## amorphous Ga-Zn oxide (Ga:Zn = 2:1), Ga atom (bonded to 5 O; 3.13 Å from the defect) at interstitial H (charge -1; as H on metal; nearest metals Ga at 1.6 Å, Zn at 2.1 Å, Ga at 2.3 Å, Ga at 2.9 Å and Ga at 3.1 Å)
DFT (r2SCAN) results
remark: not checked against measurements; a learned potential made the glass; usually not the lowest form at this charge; includes a lasting rearrangement of the glass; without the cell's charged background, about 0.2 eV higher per unit of positive charge; with the core hole its sign may differ
initial-state Ga 1s binding-energy shift (relative to its element's mean in the defect-free film): -0.30 eV
initial-state Ga 1s binding-energy shift (relative to the same atom without the defect): -0.19 eV

## Re [P63/mmc], Zr migration by the vacancy mechanism, on Re's site, paired with a vacancy of Re
PBEsol on r2SCAN geometries results
remark: the same calculation in r2SCAN missed its lab check on differences between solutes
activation energy of diffusion with equilibrium vacancies: 4.63 eV
activation energy of diffusion at a fixed vacancy concentration: 1.14 eV

## tetragonal P42/nmc Hf₀.₅Zr₀.₅O₂ with Al and V substituting 9.38% and 9.38% of the cations, respectively, σ = 0, single SQS configuration, Hf₁₃Zr₁₃Al₃V₃O₆₄
hybrid DFT (HSE06) results
remark: the same calculation in r2SCAN+rVV10 missed its lab check; the tetragonal cell is distorted, and is tetragonal only on average
mean static permittivity (at fixed strain): 26.9
lowest principal static permittivity (at fixed strain): 18.1
middle principal static permittivity (at fixed strain): 25.7
highest principal static permittivity (at fixed strain): 36.9

## the reaction Al(CH3)F2* → AlF2* + CH3* on Pt(111)
rev-vdW-DF2 results
remark: this method missed its lab check
energy of the transition state relative to the gas-phase reactant: -1.69 eV

## electron-impact ion-pair formation from gas-phase Co(CO)(NO)(N₂) producing Co(CO)(NO)⁻ and N₂⁺
CCSD(T)//ωB97X-D3(BJ) results
remark: not checked against measurements; some of this molecule's thresholds have a large triples correction
thermochemical threshold energy at 0 K: 14.83 eV

## gaseous Si(OMe)3(dmae), name: (2-dimethylaminoethoxy)trimethoxysilane
ωB97M-V without VV10//ωB97X-D3(BJ) results
dipole moment: 1.38 D

## the reaction TiF4(g) + 37/12 SiH3CH3(g) → TiSi2(s) + 1/3 SiF3CH3(g) + 3/4 SiF4(g) + 13/4 H2(g) + 11/4 CH4(g)
ωB97M-V with measured sublimation enthalpies and rev-vdW-DF2's formation energy of the solid results
remark: this method missed its lab check
reaction enthalpy at 298 K: -3.08 eV

## hydroxylated α-cristobalite SiO₂(101) (single silanols, 4.9 OH/nm²), band of the antisymmetric Si-O stretch of OH bonded to Si (one mode per cell) at the reacting site after the step Si-O-H* + HfCl4 → Si-O-HfCl3* + HCl (earlier: SiCl4 binds at O-H and loses Cl as HCl, then H2O replaces the grafted group's Cl with OH, releasing HCl (three times)), A_cell = 1.6 nm²
rev-vdW-DF2 results
remark: not checked against measurements; the product may have lower forms
infrared intensity (per cell, field normal to the surface): 11 km/mol

## (2×2) reconstruction of clean GaAs(111)A, reaction P2(g) → P2* (adsorption of a growth species), lateral cell area of 1.66 nm²
r2SCAN+rVV10 results
remark: not checked against measurements
adsorption energy (negative if bound): -0.91 eV

## Nb in hcp Ru at the symmetric tilt grain boundary with boundary plane (101̄3) and rotation axis [12̄10], one segregated atom for every 0.67 nm² of boundary
RPBE results
remark: the same calculation in r2SCAN missed its lab check
segregation energy from a substitutional site in bulk Ru (negative if bound) (most stable site): -0.54 eV

## hafnium (Hf) [P6₃/mmc], mode I cleavage on (112̄0), cleaved between atomic layers spaced 1.60 Å apart
DFT (r2SCAN) results
remark: r2SCAN probably overstates the clean faces' magnetism
rigid separation energy (at a rigid opening of 1.4 Å): 2.352 J/m²
rigid separation energy (at a rigid opening of 1.9 Å): 3.090 J/m²
rigid separation energy (at a rigid opening of 2.6 Å): 3.727 J/m²
rigid separation energy (at a rigid opening of 3.6 Å): 4.142 J/m²
rigid separation energy (rigidly separated, far apart): 4.346 J/m²

## bare W(110) surface, surface W atom (bonded to 10 W, and to Cl and Si of the adsorbate; 0.1 Å above the adsorbate-free surface's top heavy atom; one of 2 alike) beside the adsorbed product of the step SiCl4 → SiCl3* + Cl*, at a coverage of 0.88/nm²
RPBE ΔSCF on r2SCAN+rVV10 geometries results
remark: its lab check passed, but had no case like this; the product may have lower forms
core-level W 4f7/2 binding energy (from the Fermi level, calibrated to one measured line): 31.31 eV
core-level W 4f7/2 binding-energy shift (relative to the substrate's own line): -0.08 eV